Calculations on AuCu3 (Pmmm, No. 47) with vdW-DF-C09 yield a D(E) averaged from about 0.4 eV below to about 0.4 eV above EF of 0.287 states/eV per atom.
With N12, we obtain for a neutral sulfur vacancy (Vac_S) (next to 2 Mo and 1 V) in a sheet of MoVS4 (36-site supercell, all Δμ = 0 relative to the elemental phases) (remark: doubtful: it includes the strain energy of another functional's geometry) a defect formation energy of 2.14 eV.
With PBEsol, we obtain for Tl2WBr6 (I4/m, No. 87) (remark: without LO-TO splitting) a top zone-centre optical mode of 216 cm^-1.
With PBEsol, we obtain for Pb3TiO5 (P21) a heat of formation of -1.78 eV atom⁻¹.
With r2SCAN+rVV10+SOC, we obtain for neutral interstitial hydrogen (H_i) in La4Ag2O (I4/mmm, No. 139) (periodic cell with 35 atoms) a D(E) averaged from about 0.4 eV below to about 0.4 eV above EF of 0.791 states/eV per atom.
Calculations on a neutral oxygen vacancy (VO) (site 1 of 4) in SrGa2B2O7 (Cmcm, No. 63) (48-site supercell, all Δμ = 0 relative to the elemental phases) with r²SCAN yield a defect formation energy of 5.59 eV.
Calculations on a (010)-oriented surface of In3AlN3P (Cm, No. 8) (film thickness 10.7 Å) with HSE06 yield a calculated electronic band gap of 0.87 eV.
With PET-OMat-S (machine-learned potential), we obtain for a neutral copper vacancy (VCu) (site 3 of 4) in PdAgCu4Sn2 (Pm, No. 6) (32-site supercell, all Δμ = 0 relative to the elemental phases) a defect formation energy of 0.25 eV.
Calculations on gold-site platinum (PtAu) (site 4 of 4) in Au4In3Sn3 (P3m1, No. 156) (8.33% Pt doping) with r²SCAN yield a D(E) averaged from about 0.4 eV below to about 0.4 eV above EF of 0.337 states/eV per atom.
With PBEsol, we obtain for a (100)-oriented surface of BaMg2AgSi (I4mm, No. 107) (film thickness 6.8 Å) an electron work function of 3.46 eV.
With r²SCAN, we obtain for tin-site arsenic (AsSn) (next to 6 Ag and 6 Sn) in Pd4Ag5Sn3 (P3m1, No. 156) (on 1 of 12 sublattice sites) a lattice parameter along the a axis of 3.087 angstrom, a lattice constant c of 26.56 angstrom, a mean dopant–neighbour distance over the 12 closest atoms of 3.050 angstrom and an atomic volume change ΔΩ/Ω0 of -0.843 %.
Calculations on a sheet of Zr2VSe6 with HSE06 yield a largest local spin magnetic moment μ_spin of 1.164 Bohr magnetons.